DFT results

| Formula | Space group | Case | Method | ¹¹B Fermi contact term A_iso [MHz] | Dipolar hyperfine coupling T of ¹¹B (A∥ = a_iso + 2T) [MHz] | Nuclear quadrupole coupling constant of ¹¹B [MHz] | Site spin magnetisation (Voronoi-cell integration) [electrons] |
|---|---|---|---|---|---|---|---|
| h-BN | P63/mmc | B on N's site next to C on N's site, at the measured lattice, charge 0, spin 1/2, about C1 symmetry, nucleus: B with 2 N at 1.42 Å and 1 B at 1.60 Å, 1.6 Å from the atom with the most spin | PBEsol on HSE06 geometries | 5.66 | 5.39 | 4.05 | 0.061 |